{"compound": "Li₂AgIrF₈", "space_group": "Cmmm", "method": "DFT (r2SCAN)", "magnitude of the Ir spin magnetic moment with spin-orbit coupling [μ_B]": 0.28}